Crystal	Space group	Functional	Remark	Net moment [μB/atom]
Au3V2O8	P-1	r2SCAN+U	the magnetic order is undecided	0.07